Mg2Zn (space group P63/mmc) | DFT (r2SCAN) | density 3.24 g/cm³ | energy above competing phases 93 meV/atom | cohesive energy 1.62 eV/atom | states at Fermi level 0.34 per eV per atom
Sc5Ta2C6F2 (space group No. 166) | DFT (r2SCAN) | density 6.32 g/cm³ | energy above competing phases 63 meV/atom | cohesive energy 6.93 eV/atom | states at Fermi level 0.26 per eV per atom
LuScAl2O6 (lutetium scandium aluminum oxide) (space group No. 26) | DFT (r2SCAN) | density 6.39 g/cm³ | energy above competing phases 31 meV/atom | cohesive energy 6.84 eV/atom
SrSi7P10 (space group No. 1) | DFT (r2SCAN) | density 2.69 g/cm³ | energy above competing phases -5 meV/atom | cohesive energy 4.14 eV/atom
DyAl3C3 (dysprosium aluminum carbide) (space group No. 194) | DFT (r2SCAN) | density 5.32 g/cm³ | energy above competing phases -100 meV/atom
K2Sc3Zr6O6N6 (space group No. 8) | DFT (r2SCAN) | density 5.03 g/cm³ | energy above competing phases 47 meV/atom | cohesive energy 6.62 eV/atom | states at Fermi level 0.14 per eV per atom
Mg4Ta6Mo6Ag2C9 (space group No. 12) | r2SCAN-L | density 9.36 g/cm³
Sc17SnSe18S18 (space group No. 1) | DFT (r2SCAN) | density 4.08 g/cm³ | energy above competing phases 86 meV/atom | cohesive energy 4.77 eV/atom